First-principles data

With DFT-HSE06, we obtain for a neutral Cu-on-Zn antisite (site 1 of 3) in Y2Cu3Zn4Al (P-4m2) (40-atom cell, from the pure elements) (remark: doubtful: it includes the strain energy of another functional's geometry) an energy of formation of 0.37 eV.

Calculations on a neutral B-on-Al antisite in Ga3Al2B3P8 (P222) (32-atom cell, from the pure elements) with DFT (LDA) (remark: doubtful: it includes the strain energy of another functional's geometry) yield an energy of formation of 1.15 eV.

Calculations on an O<sub>i</sub>[0] center in AuCu<sub>2</sub>Sn<sub>3</sub> (P-3m1) (36-atom cell, from the pure elements) with N12 (remark: doubtful: it includes the strain energy of another functional's geometry) yield an energy of formation of -0.62 eV.

With DFT-HSE06, we obtain for a Vac<sub>Si</sub>[0] center in SrNi<sub>3</sub>Si<sub>2</sub> (P6<sub>3</sub>/mmc) (36-atom cell, from the pure elements) (remark: doubtful: it includes the strain energy of another functional's geometry) an energy of formation of 2.94 eV.

With rev-vdW-DF2, we obtain for a Vac<sub>Rb</sub>[0] center (8-fold site) in Rb<sub>2</sub>AgAsS<sub>4</sub> (P-1) (32-atom cell, from the pure elements) (remark: doubtful: it includes the strain energy of another functional's geometry) an energy of formation of 3.54 eV.

With DFT-PBEsol, we obtain for a neutral Pd vacancy in La2PdSi3 (Fmmm) (24-atom cell, from the pure elements) an energy of formation of 2.32 eV.

Calculations on a Nb<sub>i</sub>[0] center in Nb<sub>2</sub>F<sub>5</sub> (Im-3m) (42-atom cell, Nb-rich) with DFT-PBEsol yield an energy of formation of 2.31 eV.

With SCAN+rVV10, we obtain for a Vac<sub>S</sub>[0] center (next to 3 Mo) in WMo<sub>3</sub>S<sub>4</sub>Te<sub>4</sub> (Pmm2) (24-atom cell, from the pure elements) (remark: doubtful: it includes the strain energy of another functional's geometry) an energy of formation of 3.34 eV.

With rev-vdW-DF2, we obtain for a neutral V-on-Ge antisite in V6IrGe (Pm-3) (32-atom cell, from the pure elements) (remark: doubtful: it includes the strain energy of another functional's geometry) an energy of formation of 0.66 eV.

With DFT-r2SCAN, we obtain for an Yb<sub>Bi</sub>[0] center in half-Heusler YbPdBi (24-atom cell, from the pure elements) (remark: doubtful) an energy of formation of 1.12 eV.

With DFT-PBEsol, we obtain for a H<sub>i</sub>[0] center in SnGe<sub>6</sub>Se<sub>3</sub>Te<sub>4</sub> (Cm) (56-atom cell, from the pure elements) (remark: doubtful: this method may have relaxed the cell to another structure than the given one) an energy of formation of 1.24 eV.

With MACE-MPA-0 (machine-learned potential), we obtain for a neutral Mg vacancy in MgFe3C (Pm-3m) (35-atom cell, from the pure elements) an energy of formation of 2.05 eV.

Calculations on a Pb<sub>Li</sub>[0] center in beta-LiPb (32-atom cell, Pb-rich) with MS0 (remark: doubtful: it includes the strain energy of another functional's geometry) yield an energy of formation of 0.42 eV.

Calculations on a neutral Cr vacancy (8-fold site) in Cr3Al4 (I4/mmm) (35-atom cell, Cr-rich) with rMS-RPBEl (remark: doubtful: it includes the strain energy of another functional's geometry) yield an energy of formation of 1.24 eV.

Calculations on a Hf<sub>Nb</sub>[0] center in HfNbTe<sub>4</sub> (P-3m1) (24-atom cell, from the pure elements) with HSE06+D3(BJ) (remark: doubtful: it includes the strain energy of another functional's geometry) yield an energy of formation of -1.59 eV.

Calculations on a Vac<sub>Te</sub>[0] center (4-fold site) in Cu<sub>2</sub>ZrSTe<sub>2</sub> (P-1) (24-atom cell, from the pure elements) with DFT-PBEsol yield an energy of formation of 3.33 eV.

Calculations on a Vac<sub>Pt</sub>[0] center (4-fold site) in Ca<sub>2</sub>RhPt<sub>3</sub>Ga<sub>4</sub> (P-4m2) (30-atom cell, from the pure elements) with PET-MAD-S 1.6 (machine-learned potential) yield an energy of formation of 2.06 eV.

Calculations on a Vac<sub>Zn</sub>[0] center in Cu<sub>2</sub>ZnI<sub>4</sub> (P-42m) (28-atom cell, from the pure elements) with DFT-r2SCAN yield an energy of formation of 1.86 eV.

Calculations on a Vac<sub>Sn</sub>[0] center (site 3 of 4) in Si<sub>5</sub>GeSn<sub>4</sub> (Imm2) (30-atom cell, from the pure elements) with DFT (LDA) (remark: doubtful: it includes the strain energy of another functional's geometry) yield an energy of formation of 3.45 eV.

Calculations on a Vac<sub>Ga</sub>[0] center (site 1 of 7) in Ga<sub>7</sub>PSb<sub>6</sub> (P1) (28-atom cell, from the pure elements) with MACE-MPA-0 (machine-learned potential) yield an energy of formation of 1.61 eV.

With PET-OMat-S (machine-learned potential), we obtain for a Vac<sub>Ag</sub>[0] center in Ag<sub>2</sub>SnSiTe<sub>4</sub> (Fmm2) (32-atom cell, from the pure elements) an energy of formation of 0.19 eV.

With DFT-HSE06, we obtain for a Ga<sub>In</sub>[0] center (site 3 of 3) in In<sub>5</sub>GaSb<sub>6</sub> (P2) (24-atom cell, from the pure elements) (remark: doubtful: it includes the strain energy of another functional's geometry) an energy of formation of 0.15 eV.

With PET-OMat-S (machine-learned potential), we obtain for a neutral vanadium interstitial in VW<sub>2</sub>TaS<sub>8</sub> (P3m1) (36-atom cell, from the pure elements) (remark: doubtful: it includes the strain energy of another functional's geometry) an energy of formation of 1.82 eV.

With SevenNet-l3i5 (machine-learned potential), we obtain for a Vac<sub>K</sub>[0] center in Cs<sub>2</sub>K<sub>2</sub>HgAs<sub>2</sub> (R-3m) (28-atom cell, from the pure elements) an energy of formation of 1.05 eV.